Relaxed structures from a DFT study of interstitial O at the 1/2⟨110⟩ edge dislocation in Ag (Fm-3m)

They can include metastable forms and reference structures, such as a clean host or a free molecule. Learned potentials proposed many of the starting structures, and made any amorphous part.

The defect in the dipole's cell (Ag744O), relaxed in PBEsol with the first 496 atoms held:
745
Lattice="44.7243 0 0 0.0742 28.0606 2.4825 0 0 9.93" pbc="T T T"
Ag 2.851 1.278 0.74
Ag 17.828 1.309 0.727
Ag 5.831 1.37 0.713
Ag 8.823 1.406 0.7
Ag 11.834 1.407 0.698
Ag 14.84 1.382 0.706
Ag 21.371 8.113 0.733
Ag 38.652 0.923 0.821
Ag 41.619 1.02 0.801
Ag 44.594 1.149 0.772
Ag 2.205 8.219 0.763
Ag 18.615 8.267 0.823
Ag 4.942 8.344 0.886
Ag 15.89 8.344 0.969
Ag 7.666 8.354 1.034
Ag 10.408 8.318 1.119
Ag 13.159 8.323 1.093
Ag 7.291 3.689 1.427
Ag 10.323 3.689 1.405
Ag 13.361 3.683 1.412
Ag 16.388 3.652 1.448
Ag 22.384 3.413 1.539
Ag 1.283 3.509 1.516
Ag 19.396 3.549 1.497
Ag 4.277 3.631 1.471
Ag 34.165 10.188 1.512
Ag 36.99 10.206 1.524
Ag 39.812 10.262 1.542
Ag 34.188 3.17 1.587
Ag 37.128 3.201 1.586
Ag 40.073 3.27 1.574
Ag 43.03 3.377 1.551
Ag 22.903 10.407 1.585
Ag 42.62 10.367 1.566
Ag 0.684 10.513 1.605
Ag 20.121 10.562 1.635
Ag 39.712 17.345 1.584
Ag 3.462 10.659 1.667
Ag 6.243 10.733 1.748
Ag 17.342 10.686 1.708
Ag 42.49 17.479 1.653
Ag 0.55 17.631 1.697
Ag 3.353 17.748 1.724
Ag 6.171 17.817 1.743
Ag 14.646 17.824 1.748
Ag 9.02 10.729 1.817
Ag 11.79 10.718 1.832
Ag 14.562 10.723 1.789
Ag 8.997 17.844 1.758
Ag 11.822 17.844 1.761
Ag 8.808 5.973 2.09
Ag 11.844 5.965 2.076
Ag 14.892 5.957 2.115
Ag 17.975 5.896 2.209
Ag 5.738 5.956 2.161
Ag 41.464 5.625 2.344
Ag 23.972 5.651 2.331
Ag 44.409 5.737 2.311
Ag 21.005 5.773 2.288
Ag 2.676 5.865 2.253
Ag 29.819 5.511 2.363
Ag 32.726 5.492 2.366
Ag 35.631 5.503 2.367
Ag 38.542 5.545 2.361
Ag 26.904 5.562 2.354
Ag 38.371 12.588 2.378
Ag 41.173 12.672 2.41
Ag 43.964 12.809 2.443
Ag 7.437 27.154 2.445
Ag 10.408 27.176 2.444
Ag 13.383 27.163 2.445
Ag 2.026 12.96 2.481
Ag 18.78 12.996 2.5
Ag 4.818 13.067 2.527
Ag 40.976 19.775 2.482
Ag 40.269 26.726 2.541
Ag 43.249 26.849 2.509
Ag 1.503 26.981 2.479
Ag 4.472 27.089 2.455
Ag 16.354 27.112 2.452
Ag 7.614 13.105 2.576
Ag 10.404 13.104 2.605
Ag 13.193 13.098 2.594
Ag 15.985 13.076 2.55
Ag 43.745 19.926 2.555
Ag 1.839 20.052 2.575
Ag 4.688 20.14 2.578
Ag 7.549 20.188 2.581
Ag 10.413 20.203 2.584
Ag 13.275 20.193 2.583
Ag 16.134 20.155 2.579
Ag 1.36 1.215 3.238
Ag 4.34 1.331 3.207
Ag 19.32 1.252 3.226
Ag 7.325 1.394 3.187
Ag 10.328 1.41 3.181
Ag 13.339 1.399 3.183
Ag 16.335 1.353 3.197
Ag 31.307 7.837 3.17
Ag 34.17 7.833 3.171
Ag 25.595 7.933 3.179
Ag 28.447 7.867 3.174
Ag 37.033 7.854 3.174
Ag 39.893 7.911 3.177
Ag 22.768 8.042 3.195
Ag 42.737 8.008 3.181
Ag 0.821 8.142 3.21
Ag 39.749 14.986 3.238
Ag 37.169 0.891 3.308
Ag 40.134 0.966 3.295
Ag 43.105 1.082 3.269
Ag 19.987 8.192 3.252
Ag 3.578 8.291 3.299
Ag 42.539 15.107 3.282
Ag 0.601 15.26 3.319
Ag 17.251 8.322 3.375
Ag 6.304 8.363 3.445
Ag 3.395 15.386 3.351
Ag 17.415 15.407 3.36
Ag 6.198 15.457 3.383
Ag 9.004 15.478 3.409
Ag 11.808 15.476 3.415
Ag 14.612 15.46 3.395
Ag 0.195 22.325 3.434
Ag 3.134 22.431 3.405
Ag 6.052 22.502 3.391
Ag 8.961 22.537 3.387
Ag 11.866 22.54 3.388
Ag 14.774 22.515 3.392
Ag 14.527 8.338 3.522
Ag 41.941 22.197 3.485
Ag 9.034 8.334 3.572
Ag 11.785 8.315 3.603
Ag 5.781 3.67 3.93
Ag 8.806 3.692 3.894
Ag 11.843 3.686 3.887
Ag 14.876 3.675 3.91
Ag 41.549 3.32 4.047
Ag 44.516 3.442 4.017
Ag 20.892 3.481 4.002
Ag 2.778 3.575 3.977
Ag 17.894 3.609 3.955
Ag 32.752 10.188 3.993
Ag 35.578 10.193 3.999
Ag 38.402 10.228 4.015
Ag 24.3 10.341 4.05
Ag 41.218 10.309 4.035
Ag 35.658 3.181 4.069
Ag 38.599 3.23 4.064
Ag 44.016 10.436 4.065
Ag 21.511 10.482 4.09
Ag 2.073 10.59 4.115
Ag 41.101 17.405 4.104
Ag 18.733 10.634 4.151
Ag 4.852 10.708 4.189
Ag 15.952 10.715 4.233
Ag 43.88 17.557 4.16
Ag 1.949 17.695 4.195
Ag 4.76 17.789 4.216
Ag 7.584 17.835 4.234
Ag 10.41 17.846 4.244
Ag 13.234 17.837 4.239
Ag 16.056 17.802 4.22
Ag 43.327 24.556 4.23
Ag 1.575 24.684 4.197
Ag 4.529 24.784 4.176
Ag 7.472 24.844 4.168
Ag 16.298 24.805 4.175
Ag 10.412 24.866 4.168
Ag 13.353 24.854 4.169
Ag 7.633 10.738 4.27
Ag 10.406 10.721 4.314
Ag 13.175 10.72 4.3
Ag 40.337 24.427 4.273
Ag 16.433 5.937 4.64
Ag 7.278 5.972 4.6
Ag 10.327 5.968 4.559
Ag 13.363 5.963 4.571
Ag 19.499 5.839 4.736
Ag 4.199 5.92 4.693
Ag 28.363 5.532 4.842
Ag 31.273 5.498 4.847
Ag 34.178 5.494 4.849
Ag 37.086 5.52 4.848
Ag 25.441 5.602 4.827
Ag 40.001 5.581 4.837
Ag 22.495 5.708 4.795
Ag 42.932 5.678 4.812
Ag 1.173 5.801 4.769
Ag 36.968 12.568 4.845
Ag 39.773 12.623 4.877
Ag 42.57 12.736 4.909
Ag 0.633 12.886 4.944
Ag 2.988 27.04 4.948
Ag 5.954 27.127 4.931
Ag 14.869 27.143 4.93
Ag 17.839 27.069 4.942
Ag 8.922 27.17 4.926
Ag 11.896 27.174 4.927
Ag 20.174 12.93 4.96
Ag 3.421 13.022 4.986
Ag 17.383 13.045 5.007
Ag 6.216 13.094 5.035
Ag 42.354 19.851 5.01
Ag 38.779 26.68 5.037
Ag 41.759 26.784 5.008
Ag 44.739 26.916 4.976
Ag 9.01 13.107 5.078
Ag 11.798 13.101 5.087
Ag 14.588 13.092 5.058
Ag 0.425 19.994 5.052
Ag 3.261 20.101 5.06
Ag 6.118 20.168 5.062
Ag 8.981 20.199 5.065
Ag 11.844 20.201 5.067
Ag 14.705 20.178 5.064
Ag 44.594 1.149 5.736
Ag 2.851 1.278 5.705
Ag 17.828 1.309 5.692
Ag 5.831 1.37 5.678
Ag 8.823 1.406 5.665
Ag 11.834 1.407 5.663
Ag 14.84 1.382 5.671
Ag 29.877 7.848 5.654
Ag 32.739 7.832 5.652
Ag 35.602 7.84 5.655
Ag 27.019 7.895 5.659
Ag 38.464 7.878 5.658
Ag 24.177 7.982 5.667
Ag 41.318 7.954 5.66
Ag 21.371 8.113 5.698
Ag 44.147 8.07 5.673
Ag 2.206 8.219 5.728
Ag 38.352 14.95 5.695
Ag 41.145 15.039 5.744
Ag 38.651 0.923 5.786
Ag 41.619 1.02 5.766
Ag 18.615 8.267 5.788
Ag 43.932 15.184 5.784
Ag 1.997 15.329 5.818
Ag 4.796 15.429 5.849
Ag 4.942 8.344 5.851
Ag 15.89 8.344 5.934
Ag 16.013 15.44 5.86
Ag 7.601 15.472 5.88
Ag 10.407 15.479 5.898
Ag 13.21 15.471 5.89
Ag 43.437 22.262 5.939
Ag 1.668 22.382 5.9
Ag 4.594 22.471 5.879
Ag 7.507 22.523 5.871
Ag 10.414 22.542 5.87
Ag 13.32 22.531 5.872
Ag 16.231 22.489 5.879
Ag 7.666 8.354 5.999
Ag 40.428 22.137 6.005
Ag 10.408 8.318 6.084
Ag 13.159 8.323 6.058
Ag 4.277 3.631 6.436
Ag 7.291 3.689 6.392
Ag 10.324 3.689 6.37
Ag 13.361 3.683 6.378
Ag 16.388 3.652 6.413
Ag 40.073 3.27 6.54
Ag 22.384 3.413 6.504
Ag 43.03 3.377 6.516
Ag 1.283 3.509 6.481
Ag 19.396 3.549 6.462
Ag 34.165 10.188 6.477
Ag 36.99 10.206 6.489
Ag 39.812 10.262 6.507
Ag 42.62 10.367 6.531
Ag 39.712 17.345 6.549
Ag 34.188 3.17 6.552
Ag 37.128 3.201 6.55
Ag 22.903 10.407 6.55
Ag 0.684 10.512 6.57
Ag 20.121 10.562 6.6
Ag 3.462 10.659 6.632
Ag 42.49 17.479 6.618
Ag 8.942 24.859 6.65
Ag 6.243 10.733 6.713
Ag 17.343 10.687 6.673
Ag 0.55 17.631 6.662
Ag 3.353 17.748 6.689
Ag 6.171 17.817 6.708
Ag 8.997 17.844 6.723
Ag 11.822 17.844 6.725
Ag 14.646 17.824 6.713
Ag 41.834 24.489 6.733
Ag 0.092 24.622 6.695
Ag 3.054 24.738 6.667
Ag 6.001 24.819 6.653
Ag 14.825 24.834 6.654
Ag 11.883 24.864 6.651
Ag 9.02 10.73 6.781
Ag 11.79 10.718 6.797
Ag 14.563 10.723 6.754
Ag 11.843 5.965 7.041
Ag 5.738 5.956 7.126
Ag 8.807 5.973 7.055
Ag 14.893 5.957 7.08
Ag 2.676 5.865 7.218
Ag 17.974 5.896 7.174
Ag 29.819 5.511 7.328
Ag 32.726 5.492 7.331
Ag 35.631 5.503 7.332
Ag 38.542 5.546 7.326
Ag 26.904 5.562 7.319
Ag 41.464 5.625 7.309
Ag 23.972 5.651 7.296
Ag 44.409 5.737 7.276
Ag 21.005 5.773 7.252
Ag 38.371 12.589 7.343
Ag 41.173 12.673 7.375
Ag 43.964 12.809 7.408
Ag 2.026 12.96 7.446
Ag 40.976 19.775 7.447
Ag 1.503 26.981 7.444
Ag 4.472 27.089 7.42
Ag 16.354 27.112 7.416
Ag 7.437 27.154 7.41
Ag 10.408 27.176 7.409
Ag 13.383 27.163 7.411
Ag 18.78 12.996 7.465
Ag 4.818 13.067 7.492
Ag 7.614 13.105 7.541
Ag 15.985 13.076 7.515
Ag 43.745 19.926 7.52
Ag 1.839 20.052 7.54
Ag 4.688 20.14 7.543
Ag 7.549 20.188 7.546
Ag 10.413 20.203 7.549
Ag 13.275 20.193 7.548
Ag 16.134 20.155 7.544
Ag 40.269 26.726 7.506
Ag 43.249 26.849 7.474
Ag 10.404 13.104 7.57
Ag 13.192 13.098 7.559
Ag 10.327 1.41 8.146
Ag 13.339 1.398 8.148
Ag 31.307 7.837 8.135
Ag 34.17 7.833 8.136
Ag 25.595 7.933 8.144
Ag 28.447 7.867 8.139
Ag 37.033 7.854 8.139
Ag 39.893 7.911 8.141
Ag 42.737 8.008 8.146
Ag 43.105 1.082 8.234
Ag 1.36 1.215 8.203
Ag 4.34 1.331 8.172
Ag 19.32 1.252 8.191
Ag 7.325 1.394 8.152
Ag 16.335 1.353 8.162
Ag 22.768 8.043 8.16
Ag 0.821 8.142 8.175
Ag 19.987 8.192 8.217
Ag 39.749 14.986 8.203
Ag 42.539 15.107 8.247
Ag 37.169 0.891 8.273
Ag 40.134 0.966 8.26
Ag 3.578 8.291 8.264
Ag 17.251 8.322 8.34
Ag 0.601 15.26 8.284
Ag 3.395 15.386 8.316
Ag 17.414 15.407 8.325
Ag 6.198 15.457 8.348
Ag 6.304 8.363 8.41
Ag 9.004 15.478 8.374
Ag 11.808 15.476 8.38
Ag 14.612 15.46 8.36
Ag 41.941 22.198 8.45
Ag 0.196 22.325 8.399
Ag 3.134 22.43 8.37
Ag 6.052 22.502 8.356
Ag 8.961 22.537 8.352
Ag 11.866 22.54 8.353
Ag 14.774 22.515 8.357
Ag 9.034 8.333 8.537
Ag 14.527 8.338 8.487
Ag 11.785 8.315 8.568
Ag 2.778 3.575 8.942
Ag 17.894 3.609 8.92
Ag 5.782 3.67 8.895
Ag 8.805 3.692 8.86
Ag 11.843 3.686 8.852
Ag 14.877 3.675 8.874
Ag 35.658 3.181 9.034
Ag 38.599 3.23 9.029
Ag 41.55 3.319 9.012
Ag 44.516 3.442 8.982
Ag 20.893 3.481 8.967
Ag 32.752 10.188 8.958
Ag 35.578 10.193 8.964
Ag 38.402 10.228 8.98
Ag 24.3 10.341 9.015
Ag 41.218 10.309 9
Ag 44.016 10.436 9.03
Ag 21.51 10.483 9.055
Ag 2.073 10.59 9.08
Ag 18.732 10.634 9.116
Ag 41.101 17.405 9.068
Ag 43.88 17.557 9.124
Ag 4.529 24.783 9.141
Ag 7.472 24.844 9.133
Ag 16.298 24.805 9.14
Ag 10.413 24.866 9.133
Ag 13.353 24.854 9.134
Ag 4.852 10.708 9.154
Ag 7.633 10.737 9.235
Ag 15.952 10.715 9.198
Ag 1.949 17.695 9.159
Ag 4.761 17.789 9.18
Ag 7.584 17.835 9.198
Ag 10.41 17.847 9.208
Ag 13.234 17.837 9.203
Ag 16.056 17.802 9.184
Ag 40.337 24.427 9.238
Ag 43.327 24.556 9.195
Ag 1.575 24.684 9.162
Ag 10.405 10.721 9.279
Ag 13.175 10.721 9.265
Ag 10.328 5.968 9.524
Ag 13.363 5.963 9.535
Ag 16.434 5.937 9.606
Ag 7.278 5.973 9.566
Ag 1.173 5.801 9.734
Ag 19.5 5.839 9.701
Ag 4.199 5.92 9.658
Ag 28.363 5.532 9.807
Ag 31.273 5.498 9.812
Ag 34.178 5.494 9.814
Ag 37.086 5.52 9.813
Ag 25.441 5.602 9.792
Ag 40.001 5.581 9.802
Ag 22.495 5.708 9.76
Ag 42.932 5.678 9.777
Ag 36.968 12.568 9.81
Ag 39.773 12.623 9.842
Ag 42.57 12.736 9.874
Ag 0.633 12.886 9.909
Ag 20.174 12.93 9.925
Ag 44.739 26.916 9.94
Ag 2.988 27.04 9.912
Ag 5.954 27.127 9.895
Ag 14.869 27.143 9.894
Ag 17.839 27.069 9.906
Ag 8.921 27.17 9.89
Ag 11.896 27.174 9.892
Ag 3.421 13.022 9.951
Ag 17.383 13.045 9.972
Ag 6.216 13.094 10
Ag 9.01 13.106 10.043
Ag 14.588 13.092 10.023
Ag 42.354 19.851 9.974
Ag 0.425 19.994 10.016
Ag 3.261 20.101 10.024
Ag 6.118 20.168 10.026
Ag 8.981 20.199 10.029
Ag 11.844 20.201 10.031
Ag 14.705 20.178 10.028
Ag 38.779 26.68 10.001
Ag 41.759 26.784 9.972
Ag 11.798 13.101 10.052
Ag 29.877 7.848 10.619
Ag 32.739 7.832 10.617
Ag 35.602 7.84 10.62
Ag 27.019 7.895 10.624
Ag 38.464 7.878 10.623
Ag 24.177 7.982 10.632
Ag 41.318 7.954 10.625
Ag 44.147 8.07 10.638
Ag 38.352 14.95 10.66
Ag 41.145 15.039 10.708
Ag 43.932 15.184 10.748
Ag 1.997 15.329 10.782
Ag 4.796 15.429 10.813
Ag 16.014 15.439 10.824
Ag 7.601 15.472 10.844
Ag 4.595 22.471 10.843
Ag 7.507 22.523 10.835
Ag 10.414 22.542 10.834
Ag 13.32 22.531 10.836
Ag 16.231 22.489 10.843
Ag 10.406 15.479 10.862
Ag 13.21 15.471 10.854
Ag 43.437 22.262 10.903
Ag 1.668 22.382 10.864
Ag 40.428 22.137 10.969
Ag 3.054 24.739 11.631
Ag 6.002 24.819 11.617
Ag 14.825 24.834 11.618
Ag 8.943 24.859 11.614
Ag 11.883 24.864 11.615
Ag 41.834 24.489 11.697
Ag 0.092 24.622 11.659
Ag 26.776 0.941 0.799
Ag 29.736 0.87 0.811
Ag 32.711 0.859 0.82
Ag 35.683 0.872 0.823
Ag 23.794 1.062 0.785
Ag 20.811 1.191 0.757
Ag 28.518 10.215 1.529
Ag 31.341 10.189 1.514
Ag 28.307 3.212 1.578
Ag 31.244 3.171 1.582
Ag 25.359 3.294 1.562
Ag 25.702 10.283 1.554
Ag 25.809 17.324 1.574
Ag 23.043 17.517 1.644
Ag 20.262 17.663 1.69
Ag 17.461 17.766 1.723
Ag 30.041 19.675 2.217
Ag 32.775 19.723 2.17
Ag 35.521 19.677 2.23
Ag 32.763 12.554 2.339
Ag 27.229 19.499 2.318
Ag 27.154 12.594 2.389
Ag 29.96 12.557 2.355
Ag 35.566 12.556 2.351
Ag 24.353 12.699 2.42
Ag 38.246 19.671 2.357
Ag 21.567 12.854 2.457
Ag 24.541 19.822 2.474
Ag 21.778 19.961 2.538
Ag 28.278 26.639 2.536
Ag 25.276 26.771 2.514
Ag 22.298 26.895 2.493
Ag 19.322 27.018 2.469
Ag 18.97 20.077 2.565
Ag 31.282 26.621 2.554
Ag 34.293 26.623 2.569
Ag 37.293 26.652 2.566
O 28.317 21.291 2.964
Ag 28.584 14.922 3.197
Ag 31.376 14.927 3.156
Ag 34.163 14.925 3.155
Ag 36.955 14.929 3.189
Ag 25.785 14.989 3.245
Ag 28.255 0.898 3.292
Ag 31.218 0.861 3.301
Ag 34.21 0.878 3.313
Ag 25.29 0.993 3.274
Ag 22.302 1.127 3.256
Ag 22.999 15.148 3.282
Ag 20.212 15.297 3.322
Ag 23.522 22.249 3.446
Ag 20.6 22.361 3.417
Ag 17.683 22.454 3.4
Ag 26.356 22.149 3.515
Ag 38.91 22.088 3.569
Ag 32.893 22.075 3.697
Ag 35.863 22.055 3.657
Ag 30.089 22.154 3.825
Ag 32.775 17.311 3.929
Ag 23.876 3.351 4.033
Ag 27.108 10.242 4.025
Ag 29.928 10.199 4.003
Ag 27.22 17.283 4.047
Ag 30.005 17.295 3.956
Ag 35.545 17.291 3.957
Ag 38.323 17.306 4.028
Ag 26.834 3.249 4.053
Ag 29.775 3.188 4.063
Ag 32.713 3.169 4.067
Ag 24.443 17.439 4.097
Ag 21.663 17.597 4.151
Ag 18.867 17.721 4.19
Ag 22.19 24.611 4.215
Ag 19.238 24.72 4.189
Ag 28.216 24.325 4.274
Ag 37.348 24.354 4.323
Ag 25.158 24.499 4.252
Ag 31.384 24.423 4.375
Ag 34.354 24.361 4.357
Ag 31.418 19.711 4.674
Ag 34.162 19.696 4.674
Ag 31.359 12.556 4.827
Ag 34.163 12.553 4.824
Ag 28.67 19.642 4.786
Ag 36.892 19.664 4.771
Ag 25.753 12.642 4.891
Ag 28.556 12.572 4.856
Ag 22.96 12.777 4.92
Ag 25.934 19.725 4.909
Ag 39.611 19.708 4.907
Ag 23.185 19.896 4.995
Ag 20.389 20.025 5.038
Ag 29.769 26.628 5.024
Ag 26.786 26.697 4.999
Ag 23.781 26.836 4.993
Ag 20.803 26.964 4.964
Ag 17.557 20.12 5.054
Ag 35.809 26.645 5.056
Ag 32.828 26.662 5.068
Ag 32.768 14.927 5.633
Ag 23.799 1.055 5.745
Ag 20.81 1.192 5.724
Ag 29.979 14.931 5.656
Ag 35.558 14.921 5.651
Ag 27.185 14.956 5.709
Ag 24.392 15.073 5.746
Ag 26.774 0.944 5.766
Ag 29.738 0.872 5.781
Ag 32.709 0.855 5.783
Ag 35.693 0.879 5.796
Ag 21.605 15.226 5.784
Ag 18.814 15.358 5.822
Ag 22.07 22.304 5.914
Ag 19.14 22.411 5.889
Ag 25.052 22.172 5.98
Ag 28.21 22.077 6.096
Ag 37.381 22.063 6.103
Ag 34.355 22.06 6.177
Ag 31.386 22.071 6.254
Ag 31.391 17.311 6.418
Ag 34.161 17.298 6.418
Ag 28.306 3.212 6.543
Ag 31.246 3.172 6.548
Ag 25.356 3.296 6.527
Ag 28.517 10.217 6.497
Ag 31.34 10.191 6.479
Ag 25.702 10.286 6.52
Ag 28.616 17.309 6.478
Ag 36.934 17.289 6.473
Ag 25.83 17.368 6.556
Ag 23.052 17.52 6.607
Ag 20.266 17.663 6.654
Ag 17.462 17.766 6.687
Ag 26.709 24.399 6.714
Ag 23.686 24.538 6.713
Ag 20.717 24.666 6.684
Ag 17.767 24.767 6.664
Ag 29.762 24.333 6.767
Ag 35.848 24.349 6.829
Ag 38.845 24.382 6.783
Ag 32.847 24.367 6.862
Ag 32.791 19.703 7.146
Ag 30.037 19.704 7.177
Ag 35.53 19.675 7.196
Ag 29.958 12.564 7.322
Ag 32.761 12.553 7.303
Ag 35.567 12.553 7.315
Ag 27.305 19.693 7.314
Ag 38.25 19.67 7.323
Ag 27.154 12.605 7.357
Ag 24.355 12.707 7.387
Ag 21.566 12.852 7.42
Ag 24.565 19.811 7.436
Ag 19.32 27.02 7.436
Ag 21.792 19.961 7.503
Ag 18.975 20.076 7.529
Ag 31.276 26.617 7.518
Ag 34.317 26.642 7.548
Ag 28.28 26.654 7.498
Ag 37.298 26.655 7.535
Ag 25.293 26.755 7.472
Ag 22.294 26.897 7.46
Ag 31.376 14.929 8.12
Ag 34.164 14.92 8.12
Ag 25.285 0.998 8.24
Ag 22.306 1.123 8.218
Ag 28.583 14.946 8.16
Ag 36.955 14.928 8.154
Ag 25.786 15.011 8.211
Ag 22.994 15.145 8.245
Ag 28.257 0.897 8.259
Ag 31.223 0.856 8.264
Ag 34.197 0.859 8.27
Ag 20.209 15.297 8.286
Ag 26.569 22.125 8.443
Ag 23.549 22.236 8.406
Ag 20.603 22.358 8.38
Ag 17.683 22.453 8.364
Ag 38.91 22.089 8.534
Ag 29.76 22.067 8.613
Ag 35.855 22.054 8.627
Ag 32.838 22.063 8.685
Ag 30.007 17.3 8.921
Ag 32.777 17.307 8.893
Ag 35.546 17.289 8.924
Ag 26.835 3.249 9.018
Ag 29.777 3.187 9.027
Ag 32.716 3.166 9.031
Ag 23.874 3.352 8.999
Ag 27.108 10.243 8.989
Ag 29.929 10.199 8.968
Ag 27.22 17.324 9.001
Ag 38.323 17.306 8.993
Ag 24.435 17.437 9.06
Ag 21.659 17.595 9.116
Ag 18.865 17.72 9.153
Ag 28.217 24.376 9.217
Ag 25.195 24.469 9.192
Ag 22.202 24.6 9.177
Ag 19.242 24.718 9.154
Ag 31.271 24.336 9.297
Ag 34.336 24.347 9.326
Ag 37.345 24.352 9.29
Ag 31.401 19.714 9.622
Ag 34.158 19.692 9.639
Ag 28.67 19.661 9.723
Ag 36.89 19.664 9.737
Ag 28.557 12.573 9.817
Ag 31.363 12.554 9.791
Ag 34.164 12.554 9.79
Ag 25.933 19.747 9.845
Ag 25.752 12.64 9.851
Ag 22.958 12.773 9.884
Ag 39.611 19.708 9.873
Ag 23.793 26.825 9.946
Ag 20.808 26.959 9.929
Ag 23.181 19.89 9.959
Ag 20.384 20.023 9.999
Ag 17.554 20.119 10.018
Ag 29.776 26.626 9.996
Ag 32.787 26.618 10.008
Ag 35.802 26.636 10.024
Ag 26.778 26.707 9.97
Ag 29.986 14.918 10.616
Ag 32.769 14.933 10.598
Ag 35.559 14.922 10.617
Ag 27.184 14.943 10.664
Ag 24.385 15.06 10.707
Ag 21.602 15.223 10.749
Ag 18.813 15.358 10.788
Ag 28.05 22.133 10.845
Ag 25.021 22.176 10.884
Ag 22.066 22.3 10.873
Ag 19.139 22.41 10.853
Ag 31.301 22.061 11.124
Ag 34.345 22.056 11.13
Ag 37.381 22.063 11.066
Ag 28.626 17.255 11.432
Ag 31.391 17.315 11.384
Ag 34.16 17.303 11.385
Ag 36.934 17.29 11.437
Ag 20.721 24.663 11.648
Ag 17.768 24.767 11.628
Ag 26.675 24.421 11.704
Ag 38.844 24.382 11.747
Ag 23.689 24.538 11.667
Ag 29.745 24.317 11.761
Ag 32.802 24.338 11.79
Ag 35.838 24.343 11.79
